Calculated properties

crystal & space group & system & method & remark & result \\
\hline
In$_7$Pt$_3$ & #229 & point defect $\mathrm{Bi_{In}}$ (4-fold site), 1 of 28 replaced & GGA-PBEsol & - & density of states within about 0.4 eV of the Fermi energy 0.245 states/eV per atom \\
HfY$_2$CaAs$_4$ & #10 & point defect $\mathrm{V_{As}}^{×}$ (next to 2 Ca, 1 Hf and 3 Y), 32-atom host supercell & r2SCAN+SOC & - & density of states within about 0.4 eV of the Fermi energy 0.219 states/eV per atom \\
InIr$_4$Ti$_3$ & #123 & - & MS-PBEl & - & density of states within about 0.4 eV of the Fermi energy 0.564 states/eV per atom \\
GaCr$_4$Nb & #216 & - & HSE & - & density of states within about 0.4 eV of the Fermi energy 0.361 states/eV per atom \\
AuSrBa$_2$ & #123 & - & r2SCAN-L & - & density of states within about 0.4 eV of the Fermi energy 1.064 states/eV per atom \\
In$_2$NiIrMg$_4$ & #187 & point defect $\mathrm{Cd_{Mg}}$ (next to 3 In, 3 Ir, 4 Mg and 1 Ni), 1 of 16 replaced & r²SCAN & - & density of states within about 0.4 eV of the Fermi energy 0.443 states/eV per atom \\
Ta$_2$NbTi$_2$C$_5$ & #166 & point defect $\mathrm{V_{Ta}}^{×}$, 40-atom host supercell & HSE & - & density of states within about 0.4 eV of the Fermi energy 0.203 states/eV per atom \\
Al$_4$PdPt$_3$Sr$_2$ & #115 & - & TASK & - & density of states within about 0.4 eV of the Fermi energy 0.410 states/eV per atom \\
VCr3 & P4/mmm & Mo substituting for V, 1 in 8 & HSEsol & - & density of states within about 0.4 eV of the Fermi energy 0.416 states/eV per atom \\
Y3Zr2N4 & P-3m1 & Sn substituting for Zr, 1 in 8 & r2SCAN+rVV10 & - & density of states within about 0.4 eV of the Fermi energy 0.391 states/eV per atom \\
monoclinic Li2GeZrSe4 & P2/m & - & GGA-PBEsol & - & density of states within about 0.4 eV of the Fermi energy 0.116 states/eV per atom; Hill shear modulus 31.11 GPa; Young's modulus (Voigt–Reuss–Hill average) 76.49 GPa; Poisson's ratio from the Hill-averaged bulk and shear moduli 0.229 \\
NiRuCa$_2$Ge$_2$ & #115 & - & MS0 & - & density of states within about 0.4 eV of the Fermi energy 0.538 states/eV per atom \\
Mo$_3$TiN$_4$ & #194 & point defect $\mathrm{O_{N}}$ (next to 6 Mo), 1 of 16 replaced & DFT-LDA & - & density of states within about 0.4 eV of the Fermi energy 0.467 states/eV per atom \\
TaSnSe2 & P63/mmc & - & GGA-PBEsol & doubtful & density of states within about 0.4 eV of the Fermi energy 0.382 states/eV per atom \\
FePd5Au2 & I4/mmm & Os substituting for Fe, 1 in 4 & GGA-PBEsol & - & density of states within about 0.4 eV of the Fermi energy 1.078 states/eV per atom; spin polarization near the Fermi level -8.31 %; cell spin magnetic moment 2.847 μB; maximum site-projected spin moment 3.358 μB \\
RuCs$_2$Cl$_4$Br$_2$ & #139 & - & PBEsol+SOC & - & density of states within about 0.4 eV of the Fermi energy 0.455 states/eV per atom; maximum site-projected spin moment 1.365 μB; magnitude of the largest atomic orbital magnetic moment 0.242 μB \\